Computed values

Ta5Mn4Ni (space group P4/mmm), +3% biaxial (001) strain at constant perpendicular cell length by GGA-PBEsol => N(E) within ~0.2 eV of E_F 0.648 states/eV per atom, energy difference ΔE with respect to the unstrained lattice 41.73 meV per atom, average in-plane stress (tensile positive) 14.91 GPa
TiCr5Ga2 (space group P-4m2), +3% strain applied along the [100] axis by LAK => N(E) within ~0.2 eV of E_F 0.619 states/eV per atom
CrNi3 (space group Pmmm) by GGA-PBEsol (remark: doubtful: the cells may be in different spin or electronic states, so their differences needn't come from the stated change) => N(E) within ~0.2 eV of E_F 1.315 states/eV per atom
HfTiSiGe (space group P21/m), +1.6% biaxial strain in the (001) plane by r²SCAN => N(E) within ~0.2 eV of E_F 0.368 states/eV per atom, energy difference ΔE with respect to the unstrained lattice 6.539 meV per atom, average in-plane stress (tensile positive) 3.932 GPa
MnPtSi2 (space group P2_1), non-spin-polarized by r²SCAN => N(E) within ~0.2 eV of E_F 0.791 states/eV per atom
PtRu8 (space group I4/mmm) by HSE => N(E) within ~0.2 eV of E_F 0.817 states/eV per atom
V5Ru3 (space group P4/mmm) by LDA => N(E) within ~0.2 eV of E_F 1.113 states/eV per atom
SbAl2NAs2 (space group Imm2) by r²SCAN => N(E) within ~0.2 eV of E_F 0.284 states/eV per atom
HfZrTi2N4 (space group R3m), at 6 GPa by GGA-PBEsol => N(E) within ~0.2 eV of E_F 0.328 states/eV per atom
Y4Ag3In (space group P4/mmm) by GGA-PBEsol => N(E) within ~0.2 eV of E_F 0.781 states/eV per atom
ZrScC4 (space group P6/mmm), same cell size and shape as ZrScB4 by WC => N(E) within ~0.2 eV of E_F 0.375 states/eV per atom
PtCo2 (space group Fd-3m), up-up-down-down magnetic structure by GGA-PBEsol => N(E) within ~0.2 eV of E_F 2.213 states/eV per atom, maximum local spin moment 1.235 μB
A15 Nb3Si (space group Pm-3n) by r²SCAN => N(E) within ~0.2 eV of E_F 1.289 states/eV per atom
FeRh2Pt3 (space group P3m1) by optPBE-vdW => N(E) within ~0.2 eV of E_F 1.415 states/eV per atom, electron spin polarization in an energy window around E_F 3.20 %, maximum local spin moment 2.707 μB
Nb3B4 (space group Immm), +2.4% biaxial strain in the (010) plane by rev-vdW-DF2 => N(E) within ~0.2 eV of E_F 0.300 states/eV per atom
YC (space group Cmcm) by GGA-PBEsol => N(E) within ~0.2 eV of E_F 0.463 states/eV per atom, average band velocity magnitude at E_F 4.639 10⁵ m/s
YPd2Zn (space group Pmma) by LAK => N(E) within ~0.2 eV of E_F 0.437 states/eV per atom
PaAsSe (space group P4/nmm) by AM05 => N(E) within ~0.2 eV of E_F 1.579 states/eV per atom, maximum local spin moment 0.015 μB
YGaGe (space group P6_3/mmc), same cell size and shape as YSiGe by GGA-PBEsol (remark: doubtful) => N(E) within ~0.2 eV of E_F 0.282 states/eV per atom
MgIn2SnN4 (space group Pmm2) by TM => N(E) within ~0.2 eV of E_F 0.037 states/eV per atom
Ba2Pt3HgSn4 (space group P-4m2) by MS-PBEl (remark: doubtful) => N(E) within ~0.2 eV of E_F 0.426 states/eV per atom
Nb2MoPt (space group P4/mmm) by rVV10 => N(E) within ~0.2 eV of E_F 0.922 states/eV per atom, average band velocity magnitude at E_F 3.838 10⁵ m/s
HfV2C2 (space group R-3m) by MVS => N(E) within ~0.2 eV of E_F 0.389 states/eV per atom
MnPt2Sb (space group Fm-3m) by WC => N(E) within ~0.2 eV of E_F 0.549 states/eV per atom, average band velocity magnitude at E_F 5.668 10⁵ m/s, electron spin polarization in an energy window around E_F -12.93 %, maximum local spin moment 3.918 μB